Calculations on scandium-doped ZrO2 in the polar Pca2_1 phase, Sc on 18.8% of cation sites with compensating V_O on 4.69% of O sites (stress-free, one Zr26Sc6O61 SQS, monodomain, 1 = long axis, 3 = polarization direction with fluorite as the nonpolar reference) with HSE (remark: not checked against measurements; the polar phase is strongly distorted; a more distorted form of the stress-free polar phase is lower) yield a piezoelectric constant d31 of 15.5 pm/V, a piezoelectric constant d32 of -6.1 pm/V, a piezoelectric constant d15 of 13.8 pm/V and a piezoelectric constant d24 of 44.9 pm/V. With r2SCAN+rVV10, we obtain for polar orthorhombic (Pca21) ZrO2 with Yb on 12.5% of the cation sites and compensating vacancies on 3.12% of the O sites (stress-free, one quasi-random Zr28Yb4O62 cell, single domain, axis 1 the long one and 3 along the polarization as counted from fluorite) (remark: not checked against measurements; uncertain, as one strain is very soft) a piezoelectric constant d31 of -4.1 pm/V, a piezoelectric constant d32 of -4.7 pm/V, a piezoelectric constant d15 of -18.2 pm/V and a piezoelectric constant d24 of 56.0 pm/V.